{"formula": "Ba₂BiO", "sg": "I4/m", "xc": "PBE", "crystal density [g/cm3]": 6.09, "cohesive energy of the solid [eV atom⁻¹]": 4.14, "DOS at E_F [per eV per atom]": 0.06}